First-principles data

| formula | space group | system | expt. | theory | calculated bandgap energy [eV] |
|---|---|---|---|---|---|
| HfAu$_4$Ag | C2/m | - | - | LDA (VWN) | 0.0 |
| TiMoN | P31m | - | - | vdW-DF-C09 | 0.0 |
| Cd$_3$Zn$_4$S$_7$ | R3m | - | - | HSEsol+SOC | 2.4 |
| SnSTe | C2/m | biaxial ε$_∥$ = -0.8%, (100) plane | - | LDA | 0.0 |
| Zn$_3$SiAl | P6$_3$mc | in the Zn$_3$GaAl lattice | - | HSEsol | 0.0 |
| InGaTe$_2$ | P4/mmm | at a pressure of 1.5 GPa | - | HSEsol | 0.0 |
| ilmenite-type cadmium metastannate | - | biaxial ε$_∥$ = +1.2%, (10$\bar{1}$0) plane | unstrained CdSnO3 (ilmenite, R-3): band gap = 3.07 eV | TM | 1.2 |
| SrMg$_2$InSn | I4mm | [110], [001] shear strain component = +5.4% | - | WC | 0.0 |